We ran r²SCAN on C on O's site next to interstitial H in HfZrO4 (Pc) (polar orthorhombic phase, Hf and Zr in alternate (001) planes, charge +3, at a 3-fold site of O, C1 symmetry, local vibrational mode: the highest of 5, mainly a stretch of C-H) (remark: the structure may be metastable in r2SCAN) and found that its share of the mode's kinetic energy (on the defect's H) is 0.93 and its share of the mode's kinetic energy (on the defect's C) is 0.07.

When cyclo[C(C(CH)(CH$_3$))CHCHC(CH$_3$)CHCH]_ad → cyclo[C(C(CH)(CH$_3$))CHCHC(CH$_2$)CHCH]_ad + H_ad on the (10$\bar{1}$1) surface of Ru is calculated with rev-vdW-DF2, the C-H distance in the transition state (breaking bond) is 1.43 Å, the magnitude of the transition state's imaginary frequency (rigid slab) is 767 cm-1, the net Bader charge on the adsorbate in the transition state is -0.87 e and the zero-point correction to the forward barrier is -0.20 eV.

When Co at the Σ11 (113)[1$\bar{1}$0] symmetric tilt grain boundary of fcc Rh (replacing the most tightly squeezed rhodium atom, one solute atom for every 0.84 nm²) is calculated with r²SCAN (remark: this method missed its lab check), the segregation energy from a substitutional site in bulk Rh (negative if bound) is -0.04 eV.

We ran r2SCAN+rVV10 on wz-GaN with a cation-site B concentration of 16.7% ((0001) film, equibiaxial strain 0%, one SQS realization (Ga$_{40}$B$_8$N$_{48}$), lowest unconstrained path found for polarization switching in 48 f.u.) (remark: not checked against measurements) and found that its switching barrier is 111.6 meV per formula unit.

We ran r2SCAN+rVV10 on SiH3(NMe2) adsorbed on 4H-SiC(0001), with one OH on each top Si atom (non-dissociative adsorption, θ = 1.02 nm⁻²) (remark: an idealized termination) and found that its net Bader charge on the adsorbate is 0.06 e and its vacuum level shift on adsorption is -0.29 eV.

We ran r²SCAN on a Zn atom (bonded to 4 O at 1.93 to 2.01 Å) in a-In–Ga–Zn–O with cation ratio In:Ga:Zn = 4:2:3 (melt-quench model no. 1, without defects) (remark: such values missed their lab check; a learned potential made the glass; the sign means little, as η is near 1) and found that its quadrupole coupling C_Q of ⁶⁷Zn is 13.7 MHz and its field-gradient asymmetry η is 0.95.

We ran r²SCAN on a single vacancy (Va$_\text{Au}$) in cubic gold (Fm$\bar{3}$m, No. 225) (remark: the same calculation in PBEsol missed its lab check) and found that its relaxation volume is -6.9 Å³, its slope of the formation energy with tensile biaxial strain in the (111) plane is 36 meV/% and its slope of the formation energy with tensile strain under uniaxial stress along [100] is 4 meV/%.

When SiH2I2 adsorbed on Si-terminated NiSi2(111) is calculated with detailed balance with unit sticking on r2SCAN+rVV10//rev-vdW-DF2 (remark: the same calculation in rev-vdW-DF2 missed its lab check on binding energies), the log10 of the desorption rate constant in s⁻¹ (200 °C) is 11.6, the log10 of the desorption rate constant in s⁻¹ (300 °C) is 12.4 and the log10 of the desorption rate constant in s⁻¹ (400 °C) is 13.0.